DFT results

crystal; system; method; remark; Fermi level at the +2/+1 charge-state crossover, relative to the monolayer WSe2 VBM [eV]
an O vacancy near the interface of amorphous HfO2 on monolayer WSe2; 2.0 Å into the amorphous HfO2 from interface 2, at a site bonded to 3 Hf; TASK; "one site in one model; one charge is only metastable; a lower structure may be missing; the same calculation in HSE06 missed its lab check"; 1.73